Simulation summary

1. YFeIrSi2 (I-4m2), +1% biaxial strain in the (001) plane: MACE-MPA-0 (machine-learned potential) mean atomic volume 16.1 Å³/atom
2. Sc$_{5}$As$_{4}$Se (I4/m, #87): r²SCAN mean atomic volume 20.6 Å³/atom